First-principles data

Within r2SCAN+U, a (110)-oriented VNiAgO₄ surface (#62) is found to have a surface energy σ of 0.71 J m⁻².
Within r2SCAN, a (211)-oriented NbMgBa₂O₆ surface (#225) is found to have a surface energy σ of 0.94 J m⁻².
Within r2SCAN, a (310)-oriented BiRbO₃ surface (#221) is found to have a surface energy σ of 0.77 J m⁻².
a (112̄2)-oriented Be₃Pd₂Zr surface (#191) was studied in r2SCAN+rVV10, where its surface energy σ equals 2.27 J m⁻².
a (105)-oriented Ga₃Zn₇Pt₁₀ surface (#25) was studied in r2SCAN, where its surface energy σ equals 1.25 J m⁻².
Within r2SCAN, a (010)-oriented Zn₂RbSb₂ surface (#62) (remark: perhaps lowered by a distortion) is found to have a surface energy σ of 0.37 J m⁻².
The (101) surface of HgZnSi2P4 (I-4) was studied in r2SCAN (remark: may be polar), where its surface energy σ equals 0.98 J m⁻².
Within r2SCAN, the (11-1) surface of Hg2MoO4 (C2/c) is found to have a surface energy σ of 0.37 J m⁻².